crystal; space group; functional; remark; result
tetragonal CrFeNb2; P4/mmm; r²SCAN; -; "interband ε2 (0.5 eV) 63; interband ε2 (0.75 eV) 50; interband ε2 (1 eV) 31; interband ε2 (1.25 eV) 34; interband ε2 (1.5 eV) 31; interband ε2 (2 eV) 29"
Mn2FeWO6; P1; r2SCAN+U; -; net magnetic moment 0.00 μB per atom
cubic EuH6KMn; F-43m; r²SCAN; -; "quadrupole coupling size (Eu) 72.9 MHz; highest NQR line (Eu) 21.9 MHz; field gradient Vzz (Mn) 10.8 ×10²¹ V/m²; field gradient's asymmetry (Mn) 0.07; quadrupole coupling size (Mn) 85.9 MHz; highest NQR line (Mn) 25.7 MHz"
NbNi3Zn2; P4/mmm; r²SCAN; metallic, and in good metals electrons carry most of the heat; "bulk over shear modulus 2.48; longitudinal sound speed 5.60 km/s; transverse sound speed 2.87 km/s; mean sound speed 3.21 km/s; Debye temperature 414 K; minimum lattice thermal conductivity 1.2 W/(m K)"
triclinic C11H7ClN4O; P-1; r2SCAN+rVV10; -; distance to the next valence band 0.08 eV
SrLa2Pd2; P4/mbm; r²SCAN; -; "wavelength (dip in reflectance) 410 nm; reflectance (dip in reflectance) 38 %"
tetragonal AlMg4Y5; P4/mmm; r²SCAN; -; "absorption of a small sphere in water (400 to 700 nm) 18 μm²/μm³; absorption of a small sphere in water (700 to 1350 nm) 5.7 μm²/μm³"
Pb4Te3S; P4/mmm; r2SCAN+rVV10; -; "nearest neighbours (Pb–S) 2.99 Å; nearest neighbours (Pb–Te) 3.16 Å"
MgAg2Zn9; P6/mmm; r²SCAN; -; "plasma frequency 7.55 eV; rms Fermi velocity 12.2 ×10⁵ m/s; resistivity times mean free path 11.1 ×10⁻¹⁶ Ω m²; lowest plasma frequency 7.53 eV; highest plasma frequency 7.60 eV; resistivity times mean free path along best axis 10.4 ×10⁻¹⁶ Ω m²"
Ca4SmO(BO3)3; Cm; r²SCAN; -; elastic constant (C46) 0.7 GPa
BaAg2ZnGa; Imm2; r²SCAN; -; formation energy -0.24 eV per atom
La3Zn3Al; C2/m; r²SCAN; -; volume 25.4 Å³ per atom
tetragonal Cl5CoTl3; I4/mcm; r2SCAN+U+rVV10; -; mean spins with what they induce (Co) 3 μB
Pt5ZnAs; P4/mmm; r²SCAN; -; "states at the Fermi level per eV per atom of its element (Pt 5d) 0.50; states at the Fermi level per eV per atom of its element (Zn 3d) 0.009; states at the Fermi level per eV per atom of its element (As 4s) 0.018; states at the Fermi level per eV per atom of its element (As 4p) 0.22"
cubic AlCuNiTa; F-43m; r²SCAN; -; "electrons per atom (filled shells, Ta 5d) 4.2; band centre from the Fermi level (filled shells, Ta 5d) -3.40 eV; electrons per atom (filled shells, Ni 3d) 8.8; band centre from the Fermi level (filled shells, Ni 3d) -2.74 eV; electrons per atom (filled shells, Cu 3d) 9.6; band centre from the Fermi level (filled shells, Cu 3d) -4.34 eV"
CaAu4InGa2; R-3m; r²SCAN; -; "colour CIELAB (L*) 89; colour CIELAB (a*) 1; colour CIELAB (b*) 1; colour CIELAB (C*) 1"